Computed values

compound & case & functional & remark & CuGaP2Se6 layer biaxial strain [%] & absolute electrostatic potential step across an isolated CuGaP2Se6 layer on this lattice [V] & ZrS2 layer biaxial strain [%] \\
\hline
monolayer ZrS2 supported by a polar CuGaP2Se6 monolayer & √3×√3 on 1×1 cells, rotated by 30°, the polar layer strained to fit & r²SCAN+rVV10 & not checked against measurements & 0.81 & 0.356 & 0.00 \\